At the r2SCAN+D3 level, C49 Si2Zr shows a formation energy of -0.70 eV/atom. In the lab, it shows a formation enthalpy of -159.4 kJ/mol (orthorhombic, 298 K).